Crystal & Symmetry & System & Method & Result \\
\hline
cubic BAs & F-43m, cubic & -1.5% uniaxial strain along [001] & r2SCAN & wavenumber of the lowest-lying optical phonon at the Brillouin zone centre (negative if imaginary) 702.7 cm-1 \\
SrRhSn & P4/nmm, tetragonal & - & r2SCAN & unit-cell edge length a 4.546 Å; unit cell dimension c 7.502 Å; mass density 6.623 g/cc; mean nearest-neighbour (NN) spacing 2.878 Å \\
MoPt3Al2 & P4/mmm, tetragonal & - & SevenNet-l3i5 (machine-learned potential) & elastic constant C44 54.93 GPa; Poisson's ratio from the Hill-averaged bulk and shear moduli 0.388; speed of sound (longitudinal, polycrystalline) 4.171 km s⁻¹; transverse acoustic velocity vT in polycrystalline form 1.784 km s⁻¹; θD from the mean sound velocity 243.9 K \\
TaWPd6 & Cmmm, orthorhombic & - & WC & density of electronic states g(E) within roughly 0.4 eV on either side of the Fermi level 0.513 states/eV per atom \\